DFT results

compound	symmetry	case	theory	remark	result
wurtzite AlN	P63mc	B on Al's site next to Mg on Al's site, charge +1, spin 1, about Cs symmetry, nucleus: N with 3 Al at 1.89 to 1.92 Å, with the most spin	hybrid DFT (HSE06)	-	principal component of A(¹⁴N) with the smallest absolute value -5.84 MHz; ¹⁴N A-tensor eigenvalue of intermediate magnitude -5.97 MHz; principal ¹⁴N hyperfine coupling constant of largest magnitude 49.6 MHz; core-polarization contribution to the ¹⁴N isotropic hyperfine coupling constant -18.4 MHz
the gas-phase oxidative addition Cu(hfac) + SiH2Cl2 → CuH(SiHCl2)(hfac)	-	hfac: hexafluoroacetylacetonate	ωB97X-D3(BJ)	-	Hirshfeld charge of Cu in the first reactant 0.47 e; separation between the Si and H atoms of the second reactant's reacting bond 1.47 Å; MBO of the reacting Si–H bond in reactant 2 0.94; charge on the silicon centre in the second reactant by Hirshfeld partitioning 0.35 e
Si<sub>2</sub>Zr	Cmcm	C49 structure, axes c < a < b, in tension along [100], other stresses relaxed	DFT-PBEsol	past the first instability in r2SCAN	true stress at 10% tensile strain 16.1 GPa; true stress at 12.5% tensile strain 18.7 GPa; true stress at 15% tensile strain 20.8 GPa; true stress at 17.5% tensile strain 22.4 GPa; true stress at 20% tensile strain 23.1 GPa; true stress at 22.5% tensile strain 22.6 GPa
SiHCl<sub>3</sub>* → SiHCl<sub>2</sub>* + Cl* step on Co/Si-terminated CoSi(100) carrying 3.2 preadsorbed N,N'-dimethylacetamidinate (Me-amd) ligands per nm²	-	1.56 nm² cell, Me-amd: N,N'-dimethylacetamidinate	harmonic transition-state theory on optB88-vdW//rev-vdW-DF2	the same calculation in rev-vdW-DF2 missed its lab check on clean surfaces' barriers; the layer rearranges into a lower form than its reference; the layer has a lower arrangement that the search missed; the barrier may be too low, as DFT didn't follow the whole path	log10 of the site-normalized backward rate constant in s⁻¹ at unit coverages, 300 °C 5.4
monoclinic HfO2	P21/c	Lu on Hf's site next to Zr on Hf's site, charge 0, spin 1/2, about C1 symmetry, nucleus: Zr with 7 O at 2.01 to 2.27 Å, part of the defect, 3.8 Å from the atom with the most spin	PBEsol on HSE06 geometries	the isotropic part is numerically unsure by about 3 MHz; the isotropic part lacks core polarization	⁹¹Zr Fermi contact term A<sub>iso</sub> 1.15 MHz
amorphous ternary oxide containing indium and zinc in a mole ratio of 1 to 1	-	In atom (bonded to 6 O; 3.93 Å from the defect) at an O vacancy (charge +2; the missing O was bonded to 1 In and 2 Zn; nearest metals Zn at 2.0 Å, In at 2.1 Å, Zn at 2.4 Å, Zn at 3.4 Å and Zn at 3.4 Å)	DFT (r2SCAN)	not checked against measurements; a learned potential made the glass; includes a lasting rearrangement of the glass; without the cell's charged background, about 0.2 eV higher per unit of positive charge; with the core hole its sign may differ	initial-state In 1s core-level shift (CLS) from the mean In binding energy in the defect-free film -0.27 eV; In 1s binding energy shift in the initial-state approximation, relative to the same atom without the defect 0.15 eV
hydroxylated (-111) face of monoclinic-phase ZrO<sub>2</sub> bearing 4.5 bridging OH groups per square nanometer	-	C atom (bonded to H, O and C, and to O of the surface) of intact adsorbed benzaldehyde, coverage = 0.75/nm2	PBEsol ΔSCF on r2SCAN+rVV10 geometries	not checked against measurements; a bond of the surface opens	core-level C 1s binding-energy shift (relative to C bonded to H, O and C in gaseous benzaldehyde) -0.48 eV
AsGa	-	Au substitutional on Ga (Au<sub>Ga</sub>), total magnetic moment 1 μB for q = -1 and 0 μB for q = -2	hybrid DFT (HSE06)	-	E(-1/-2) - E<sub>VBM</sub> 0.73 eV; E<sub>CBM</sub> - E(-1/-2) 0.62 eV
initially bare Si<sub>0.5</sub>Ge<sub>0.5</sub>(100)-p(2×2) with buckled dimers after adsorption of 9.8 H per nm²	-	1.23 nm² slab cell	r2SCAN+rVV10	a rebuilt layer, which a real surface needn't reach; one random arrangement of the alloy	initial mean Bader charge of surface Ge later bonded to 1 added H 0.00 e; mean Bader charge of surface Ge bonded to 1 added H, after modification 0.10 e; mean length of the intact back bonds to Ge, Si before the modification (surface Ge bonded to 1 H of the added atoms) 2.491 Å; mean length of the intact back bonds to Ge, Si after the modification (surface Ge bonded to 1 H of the added atoms) 2.415 Å
amorphous In-Ga-Zn-O (In:Ga:Zn = 5:1:6)	-	O atom (bonded to 2 In and 2 Zn; 3.71 Å from the defect) at interstitial H (charge +1; as a hydroxyl; nearest metals In at 2.6 Å, In at 2.7 Å, In at 2.7 Å, Zn at 2.9 Å and Ga at 2.9 Å)	DFT (r2SCAN)	such values missed their lab check; a learned potential made the glass; includes a lasting rearrangement of the glass	C_Q (e²qQ/h) of ¹⁷O 6.28 MHz; EFG tensor asymmetry 0.10
GeSe<sub>2</sub> glass	-	reaction Ge-Se + HBr → Ge-Br + H-Se of one molecule with one Ge-Se bond, molecular precursor state at one 93° Ge–Se–Ge bridge selected for a low transition state, bond to be broken 2.5 Å, 3 Se on the attacked Ge, 2 Ge on the leaving Se	r2SCAN+rVV10	a learned potential made the glass	QTAIM charge of the attacked Ge center 0.70 e; net Bader charge on the departing Se -0.56 e; Bader charge on the Br atom of the molecule -0.22 e; net atomic charge of the transferred H from Bader analysis 0.16 e
LiF(100)	-	reaction Li(NH2)* → Li vacancy + Li(NH2)(g) at a top Li atom (originally bonded to 5 F), 1.18 nm² slab cell	HSE06-D3(BJ)//r2SCAN+rVV10	not checked against measurements	desorption energy of the volatile etch product 3.67 eV
(0001)-oriented α-Al<sub>2</sub>O<sub>3</sub> with a hydroxylated surface (15.3 bridging OH sites/nm²)	-	band of the C-H stretch of CH bonded to two C and Ru (5 modes per cell) at the reacting site after the step O-H* + RuCp2 → O-Ru(C5H5)* + CpH, 1.4 nm² per periodic cell	r2SCAN+rVV10	the product may have lower forms	d<sub>avg</sub> of the bonds involved in the stretching mode 1.082 Å; Cartesian interatomic force constant along the bond 33.2 eV/Å²
surface reaction CHCHCCHCCH_ads → CHCHCCHCC_ads + H_ads on single-crystal Ir(100)	-	-	harmonic transition-state theory on rev-vdW-DF2	this method missed its lab check on barriers	log10 of the forward rate constant in s⁻¹ at 200 °C 4.5; log10 of the forward rate constant in s⁻¹ at 300 °C 6.1; log10 of the forward rate constant in s⁻¹ at 400 °C 7.2; log10 of the site-normalized backward rate constant in s⁻¹ at unit coverages, 300 °C 6.3
α-quartz O<sub>2</sub>Si	-	defect pair of a B substitutional on Si and a Li interstitial defect (B<sub>Si</sub>–Li<sub>i</sub>), charge +1, spin 1/2, about C1 symmetry, nucleus: O with 2 Si at 1.60 to 1.63 Å, 2.51 Å from the atom with the most spin	DD-PBE0 on HSE06 geometries	-	¹⁷O isotropic hyperfine coupling constant -6.55 MHz; axial component of the ¹⁷O hyperfine tensor, (A∥ − A<sub>iso</sub>)/2 -9.44 MHz; electric quadrupole interaction constant eQV_zz/h of O-17 -5.47 MHz; Voronoi atomic spin population ρ 0.046 electrons
amorphous In-Ga-Zn-O (In:Ga:Zn = 1:1:4)	-	O atom (bonded to 1 In, 1 Ga and 2 Zn; 2.51 Å from the defect) at an O vacancy (charge 0; the missing O was bonded to 2 Ga and 2 Zn; nearest metals Ga at 1.5 Å, Ga at 1.6 Å, Zn at 2.5 Å, Zn at 2.8 Å and Zn at 3.3 Å)	DFT (r2SCAN)	not checked against measurements; a learned potential made the glass; includes a lasting rearrangement of the glass; with the core hole its sign may differ	initial-state O 1s core-level shift (CLS) from the mean O binding energy in the defect-free film 0.06 eV; O 1s binding energy shift in the initial-state approximation, relative to the same atom without the defect 0.13 eV